Task: estimate the r2SCAN+rVV10 result for PdRb2S2 in No. 71.
Answer: electrons per atom (filled shells, Rb 4p) 6.0, band centre from the valence band top (filled shells, Rb 4p) -11.12 eV, electrons per atom (filled shells, Pd 4d) 9.0, band centre from the valence band top (filled shells, Pd 4d) -2.42 eV, electrons per atom (filled shells, S 3p) 4.9 and band centre from the valence band top (filled shells, S 3p) -2.32 eV

Q: What does r2SCAN+U give for TaMnO4 in No. 12?
A: The distance to the next valence band of its spin is 0.77 eV.

Task: estimate the r2SCAN result for GdFe2B2 in I4/mmm.
Answer: states at the Fermi level per eV per atom of its element (Gd 5d) 0.23, states at the Fermi level per eV per atom of its element (Gd 4f) 0.027, states at the Fermi level per eV per atom of its element (Fe 3d) 0.51 and states at the Fermi level per eV per atom of its element (B 2p) 0.13

Q: What does r2SCAN give for Co21Nd5B4 in No. 191?
A: The unscreened plasma energy of free electrons is 2.55 eV, the least unscreened plasma energy over polarisations is 2.30 eV, the lowest plasmon is 14.17 eV, the plasmonic quality −ε1/ε2 at 633 nm is 0.16, the sunlight absorbed by an opaque piece is 38 % and the daylight through a 10 nm film is 21 %.

Task: estimate the r2SCAN+rVV10 result for VAg2Cs2Te4 in No. 21.
Answer: net moment 0.11 μB/atom

Task: estimate the r2SCAN result for In3AgZr12 in No. 123.
Answer: electrons per atom (filled shells, In 5p) 2.5 and band centre from the Fermi level (filled shells, In 5p) -2.29 eV

Q: What does r2SCAN give for In3Rh2Ba2 in No. 12?
A: The permittivity at 633 nm (ε1) is 0.12 and the permittivity at 633 nm (ε2) is 14.

Q: What does r2SCAN shifted to the HSE06 gap give for AlNaAs2O7 in No. 14?
A: The onset of direct absorption at 1 per μm is 5.52 eV, the theoretical onset above band gap is 0.32 eV, the onset of direct absorption at 10 per μm is 6.49 eV, the direct absorption at 589 nm is 0.00 per μm and the efficiency of an ideal solar cell 0.5 μm thick by direct absorption is 0.0 %.

Q: What does r2SCAN give for PtCo3 in No. 65?
A: The interband ε2 (3 eV) is 16 and the interband ε2 (5 eV) is 6.1.

Q: What does r2SCAN give for PtPd3Y2Ge4 in No. 115?
A: The states at Fermi level with spin-orbit coupling is 0.50 per eV per atom.

Task: estimate the r2SCAN result for AlCr6P in No. 200.
Answer: energy of formation -0.06 eV/atom

Task: estimate the r2SCAN result for TaLi7O6 in No. 146.
Answer: electrons per atom (filled shells, Ta 5d) 2.4, band centre from the valence band top (filled shells, Ta 5d) -3.23 eV, electrons per atom (filled shells, O 2p) 5.2 and band centre from the valence band top (filled shells, O 2p) -1.65 eV

Task: estimate the r2SCAN result for PtSrF5 in No. 15.
Answer: volume 17.4 Å³/atom

Q: What does r2SCAN give for ZnAu2Cu6 in No. 12?
A: The resistivity times mean free path along worst axis is 12.6 ×10⁻¹⁶ Ω m².

Q: What does r2SCAN give for Au4Cu3Pd in No. 123?
A: The theoretical band gap is 0.00 eV.

Q: What does r2SCAN+U give for Fe2F5·2H2O in No. 15?
A: The hole mass (at 22° from the normal to the ab plane) is 18 m_e.